Computed values

Compound	Case	Method	Remark	net Ru gain per ALD cycle at a substrate temperature of 200 °C [atoms/nm²]	net Ru gain per ALD cycle at a substrate temperature of 300 °C [atoms/nm²]	net Ru gain per ALD cycle at a substrate temperature of 400 °C [atoms/nm²]
thermal Ru ALD (precursor: Ru(acac)2(CO)$_2$, reactant: O$_3$, substrate: Ru(10$\bar{1}$1))	doses: 10 Pa for 2 s then 100 Pa for 10 s, with 5 s purges, acac: acetylacetonate	a mean-field microkinetic model on optB88-vdW//rev-vdW-DF2 (worse than guessing on published processes)	this model missed its lab check; the precursor already loosens a ligand as it lands; the model has no sink for the precursor's carbon, so any that stays limits growth; saturation is unsure, as dense layers rebuild the surface; self-limited growth	1.9	3.3	3.8